{"compound": "bare Mo(110)", "system": "surface Mo atom (bonded to 10 Mo, and to Zn of the adsorbate; level with the adsorbate-free surface's top heavy atom; one of 3 alike) beside intact adsorbed ZnEt2, coverage 0.89 per nm²", "method": "r2SCAN on r2SCAN+rVV10 geometries", "remark": "at best metastable, as a reacted form is lower", "Mo Bader charge (ground state) [e]": -0.02, "Bader charge on Mo in the core-hole state, including the charge of the hole [e]": -0.47}